fcc Ag(111) on a tetragonal CaMoO4(101) substrate was studied in r²SCAN+rVV10 with HSE06 band edges (remark: this method failed a lab check: a barrier's change between two metals on one substrate), where its Schottky barrier to the conduction band equals 1.43 eV and its Schottky barrier to the valence band equals 3.39 eV.
Within r²SCAN+rVV10 with HSE06 band edges, Fm-3m Rh(111) on P-3m1 La2O3(0001) (remark: this method failed a lab check: a barrier's change between two metals on one substrate) is found to have a Schottky barrier to the conduction band of 2.80 eV and a Schottky barrier to the valence band of 2.48 eV.
Within r²SCAN with HSE06 band edges, a Ca contact on CdTe(001) (remark: this method failed a lab check: a barrier's change between two contacts on one III–V crystal; this method failed a lab check: a barrier's change between two nitrides or other such compounds on Si or Ge) is found to have a Schottky barrier to the conduction band of -0.370 eV and a Schottky barrier to the valence band of 1.61 eV.
Within r²SCAN+rVV10 with HSE06 band edges, fcc Ag(110) on an orthorhombic LaInO3(100) substrate (remark: this method failed a lab check: a barrier's change between two metals on one substrate) is found to have a Schottky barrier to the conduction band of 1.64 eV and a Schottky barrier to the valence band of 2.71 eV.